Simulation summary

Formula, Symmetry, Method, Remark, Energy of mixing from In4PAsSb2 and Al4PAsSb2 in the Pm structure [meV/atom]
ordered Al0.625In0.375P0.25As0.25Sb0.5, Cm, SCAN, doubtful: it includes the strain energy of another functional's geometry, 21.61